- rhombohedral C3 Nb3 Ta2 Ti1 in R3: r²SCAN density of states within about 0.4 eV of the Fermi energy 0.509 states/eV per atom
- hexagonal Nb3 Te4 in P63/m, Bi replacing Nb (Bi_Nb), 1 in 12: HSEsol density of states within about 0.4 eV of the Fermi energy 0.292 states/eV per atom
- Sr2Pd, (001) film, about 10 Å thick: SOGGA WF 2.37 eV
- trigonal B2 F2 O3 Pb1 in P31m, neutral F vacancy (V_F), 24-atom cell: vdW-DF-C09 total spin moment m_s of the cell 1 Bohr magnetons, largest local spin magnetic moment μ_spin 0.153 Bohr magnetons
- monoclinic Ni1 Pt1 in C2/m, neutral Pt vacancy (V_Pt) (next to 8 Ni and 4 Pt), 32-atom cell, Ni-rich: BEEF-vdW (remark: doubtful: it includes the strain energy of another functional's geometry) formation energy 1.15 eV
- monoclinic Mo8 Nb2 W1 in C2/m: HSE06 density of states within about 0.4 eV of the Fermi energy 0.400 states/eV per atom
- tetragonal N5 Zr4(100) in I4/m, 7.2 Å film: HSE06 (remark: doubtful: it includes the strain energy of another functional's geometry) surface energy per unit area 1.48 J/m²
- monoclinic As2 Ba8 N4 P1 Sb1 Zn4 in Cm: r²SCAN V/N 26.6 A^3/atom
- rhombohedral As1 Au1 Bi2 in R3m, Pb replacing As (Pb_As), 1 in 7: r²SCAN lattice constant a 4.100 Å, c-axis lattice parameter 22.18 Å, average distance from the impurity site to the 6 nearest atoms 3.218 Å, relative variation of the volume per atom 2.198 %
- trigonal Al1 O3 Si1 in P-31m: HSE06 volumetric mass density 3.045 g/cm³, mean nearest-neighbor separation 1.785 Å, lattice constant a 4.597 Å, c-axis lattice parameter 6.141 Å, mean Al–neighbor distance (3 nearest neighbors) 1.837 Å
- tetragonal As2 Co1 Ir1 Ti2 in P-4m2: HSE06 Debye temperature from elastic constants 419.8 K
- SrInAlTe4, (100) film, about 12 Å thick (on the ordered crystal's own axes): HISS CBM depth below vacuum 4.14 eV
- tetragonal H2 Pd1 Rb2(100) in I4/mmm, 10.6 Å film: HSE06 WF 2.47 eV
- cubic In1 Y2 Zn1 in Fm-3m: r2SCAN+SOC ΔH_f -0.52 eV/atom
- CdZn3Te4 in R3m, (11-20) surface, 8.7 Å film: r²SCAN ionization energy 5.50 eV
- tetragonal Co1 Fe3 Mn1 Ni1(110) in P4mm, 3.5 Å film: MACE-MPA-0 (machine-learned potential) surface energy per unit area 2.20 J/m²